Sr2Y2O5 (C2/m) was studied in r²SCAN (remark: doubtful), where its mean electron effective mass equals 0.74 m_e.
Hf<sub>Zr</sub> (next to 3 N) in Zr<sub>3</sub>CN (No. 160) (substitution level 1/21) was studied in r²SCAN, where its lattice constant a equals 3.311 Å, its lattice constant c equals 23.84 Å, its mean distance from the doped site to its 3 nearest neighbours equals 2.220 Å and its change in volume per atom equals -0.231 %.